Calculated properties

We ran HSE06 hybrid DFT on VFeAs2 (space group Pmc21) (spins up-down-up-down) and found that its net moment is 0.0 μB per atom. When Mn3VRh4 (space group Im-3m) is calculated with DFT (PBEsol), the net moment is 1.7 μB per atom.